First-principles data

Q: What does GGA-PBEsol give for Ti4CuAl3 (P4/mmm)?
A: The lowest zone-centre optic mode frequency (negative when imaginary) is 100.3 1/cm, the ρ$_{ph}$(300 K) in the ab plane is 18.91 uOhm cm, the ρ$_{ph}$(300 K) along c is 48.38 uOhm cm, the λ$_{ep}$ is 0.282 and the electronic MFP λ$_{e}$ (T = 300 K) is 6.045 nm.

Q: What does r²SCAN give for AlAuTi (I4mm)?
A: The average volume per atom is 16.2 Å^3/atom.

Task: estimate the PET-OMAD-S+D3(BJ) (machine-learned potential) result for BiScSe$_{3}$ (P2$_{1}$/m) (remark: without LO-TO splitting).
Answer: ω$_{max}$(Γ) 280 1/cm

Q: What does r²SCAN give for Zr2TiC (P-6m2)?
A: The E$_{form}$ is -0.51 eV atom⁻¹.